Computed values

Pt8Ge (space group No. 139), (301) surface by r2SCAN meta-GGA => work function 5.55 eV
Ga2Mn6ScGe4 (space group No. 187), (11-20) surface by r2SCAN meta-GGA => work function 3.85 eV
C11b PdZr2, (110) surface by r²SCAN+rVV10 => work function 3.87 eV
In5Y3 (space group No. 63), (112) surface by r2SCAN meta-GGA => work function 4.00 eV
Ga8PdSc2 (space group No. 123), (101) surface by r2SCAN meta-GGA => work function 4.11 eV
Ni8MgLaB2 (space group No. 191), (11-20) surface, spin-unpolarized by r2SCAN meta-GGA => work function 3.93 eV
monoclinic Mo4O11, (001) surface by r2SCAN meta-GGA => work function 6.12 eV
Pd3Sb2S2 (space group C2/m), (001) surface by r2SCAN meta-GGA => work function 4.94 eV